DFT results

formula; space group; method; remark; result
Ca3AuAl3Si2; P-62m; SCAN; doubtful; density of states N(E) averaged over approximately EF ± 0.2 eV 0.178 states/eV per atom
SnTi3; I4/mmm; r2SCAN+D3(BJ)-ATM; -; "density of states N(E) averaged over approximately EF ± 0.2 eV 1.023 states/eV per atom; ⟨vF⟩ 2.589 10⁵ m/s"